Computed values

Formula, System, Functional, Remark, Shift of the onset of the O K-edge absorption (relative to the same atom without the defect) [eV], Shift of the centroid of the O K-edge absorption (relative to the same atom without the defect) [eV]
a-InGaZnO4 model prepared by cooling at 3 K/ps, "O atom (neighbours Zn at 1.92 Å (which has 4 O), Zn at 1.96 Å (4 O), In at 2.27 Å (5 O), In at 2.27 Å (6 O); 2.49 Å from the defect) at an O vacancy (charge +2; the missing O was bonded to 2 In and 1 Zn; nearest metals In at 2.2 Å, Zn at 2.5 Å, Ga at 2.9 Å, In at 3.4 Å and Zn at 3.5 Å)", r²SCAN with half a core hole, such values missed their lab check; a learned potential made the glass, 0.11, -0.13